Task: estimate the DFT-r2SCAN result for the (0 0 1) facet of orthorhombic Pt6Pd5Ga (Immm, No. 71) (17.5 Å thin film).
Answer: average nearest-neighbor distance ⟨d_NN⟩ 2.718 Å, geometric slab thickness excluding atomic radii 15.69 Å and shortest interatomic contact 2.639 Å

Q: What does DFT-r2SCAN give for the (1 0 0) facet of tetragonal Ba2ScO4 (I4/mmm, No. 139) (8.3 Å thin film)?
A: The average nearest-neighbor distance ⟨d_NN⟩ is 2.242 Å, the geometric slab thickness excluding atomic radii is 6.572 Å and the shortest interatomic contact is 2.004 Å.

Q: What does DFT-HSE06 give for the (1 0 0) facet of tetragonal In2GaAlTe4 (I-42m, No. 121) (12.4 Å thin film)?
A: The average nearest-neighbor distance ⟨d_NN⟩ is 2.823 Å, the geometric slab thickness excluding atomic radii is 11.32 Å and the shortest interatomic contact is 2.612 Å.

Q: What does DFT-PBEsol give for the (11-20) surface of VS (P-6m2) (9.3 Å film)?
A: The average nearest-neighbor distance ⟨d_NN⟩ is 2.326 Å, the geometric slab thickness excluding atomic radii is 8.163 Å and the shortest interatomic contact is 2.295 Å.

Task: estimate the DFT-r2SCAN result for the (1 1 0) facet of cubic CaMgAgGa (F-43m, No. 216) (7.3 Å thin film).
Answer: average nearest-neighbor distance ⟨d_NN⟩ 2.916 Å, geometric slab thickness excluding atomic radii 5.498 Å and shortest interatomic contact 2.854 Å

Task: estimate the DFT-PBEsol result for the (100) surface of Zn3Sb2 (P-1) (12.7 Å film).
Answer: average nearest-neighbor distance ⟨d_NN⟩ 2.581 Å, geometric slab thickness excluding atomic radii 11.54 Å and shortest interatomic contact 2.484 Å

Q: What does DFT-r2SCAN give for the (1 0 1) facet of tetragonal Nb4VGa3 (I4/mcm, No. 140) (11.1 Å thin film)?
A: The average nearest-neighbor distance ⟨d_NN⟩ is 2.607 Å, the geometric slab thickness excluding atomic radii is 9.932 Å and the shortest interatomic contact is 2.326 Å.

Task: estimate the DFT-PBEsol result for the (1 1 0) facet of tetragonal IrNiO4 (I41md, No. 109) (4.4 Å thin film).
Answer: average nearest-neighbor distance ⟨d_NN⟩ 1.873 Å, geometric slab thickness excluding atomic radii 4.030 Å and shortest interatomic contact 1.867 Å

Task: estimate the DFT-HSE06 result for the (100) surface of Li5CuO4 (C2/m) (6.7 Å film).
Answer: average nearest-neighbor distance ⟨d_NN⟩ 1.799 Å, geometric slab thickness excluding atomic radii 6.424 Å and shortest interatomic contact 1.736 Å

Q: What does DFT-r2SCAN give for the (11-20) facet of hexagonal Nb2WCN2 (P-6m2, No. 187) (8.8 Å thin film)?
A: The average nearest-neighbor distance ⟨d_NN⟩ is 2.123 Å, the geometric slab thickness excluding atomic radii is 7.303 Å and the shortest interatomic contact is 1.987 Å.

Task: estimate the DFT-HSE06 result for the (1 0 1) facet of scheelite-type hafnium germanate (4.4 Å thin film).
Answer: average nearest-neighbor distance ⟨d_NN⟩ 1.788 Å, geometric slab thickness excluding atomic radii 4.066 Å and shortest interatomic contact 1.733 Å

Q: What does DFT-r2SCAN give for the (1 0 0) facet of tetragonal MgCu2Zn4 (I4/mmm, No. 139) (9.5 Å thin film)?
A: The average nearest-neighbor distance ⟨d_NN⟩ is 2.521 Å, the geometric slab thickness excluding atomic radii is 8.678 Å and the shortest interatomic contact is 2.420 Å.